Calculated properties

[r2SCAN meta-GGA] B2 PdAl in Pm3̄m, +1% uniaxial strain along [111]: unit-cell parameter a = 3.056 angstrom, density ρ = 7.759 g cm⁻³, avg. NN distance r_NN = 2.640 angstrom, shortest Al nearest-neighbour distance = 2.640 angstrom, distance from Al to its farthest first-shell neighbor = 2.669 angstrom, mean transverse strain ε_trans = -0.264 %; vs experimental value: unstrained PdAl (CsCl type (B2), high-temperature form, Pm-3m): a = 3.046 Å (X-ray diffraction); unstrained PdAl (cubic, Pm-3m): density = 7.812 g/cm³ (phase stable above 1128 K, X-ray)
[r2SCAN+rVV10] VPtSe₃Te in C2/m: magnetic moment = 0.23 μB per atom
[r2SCAN+rVV10] TiSeSN₃Cl₂ in P1̄: density ρ = 2.899 g cm⁻³, avg. NN distance r_NN = 1.836 angstrom, unit-cell parameter a = 5.792 angstrom, lattice parameter c = 8.208 angstrom, average nearest-neighbor distance at the 2-coordinate Ti site = 1.940 angstrom
[HSE06+D3(BJ)] CH₇Al₃O in P1̄: computed min. direct gap = 3.095 eV
[DFT-LDA] Co₃AgAl₄ in P3m1: magnetic moment = 0.40 μB per atom
[rVV10] ludlockite PbFe₄As₁₀O₂₂, +0.5% biaxial strain in the (001) plane (remark: not the ground state): lowest q = 0 optical phonon frequency ν_opt (minus sign if imaginary) = 36.11 cm-1
[MACE-MPA-0 (machine-learned potential)] Ag₃InAl₂Se₆ in I4̄2d: formation energy per atom = -0.57 eV per atom
[r2SCAN meta-GGA] CuHg2InS4 in Pmn21: atomic volume = 23.5 Å³ per atom
[DFT-LDA] Pb5Si8C in R3m: density of states within about 0.4 eV of the Fermi energy = 0.405 states/eV per atom
[PET-OMat-S (machine-learned potential)] Mo2SnGe in R3m (remark: without LO-TO splitting): maximum zone-center phonon frequency (no LO-TO splitting) = 269 cm-1
[r2SCAN meta-GGA] Nb2WHfO8 in Cmmm, on the lattice of Nb2WTiO8: avg. NN distance r_NN = 1.969 angstrom, average nearest-neighbor distance at the 6-coordinate Hf site = 2.086 angstrom
[MACE-MPA-0 (machine-learned potential)] Ba₂PtO₂F₂ in I4/mmm, -3.6% biaxial strain in the (110) plane: atomic volume = 17.4 Å³ per atom